{"compound": "Ti10NiSnSb4", "space_group": "C2", "system": "Vac(Ti)^{×} (6-fold site), pure-element reservoirs, 32-atom supercell", "method": "r2SCAN", "formation energy [eV]": 1.69}
{"compound": "sinoite (Si2N2O)", "system": "Mo(Si), 1 in every 24 substituted", "method": "PBEsol", "net spin moment of the cell [μB]": 2}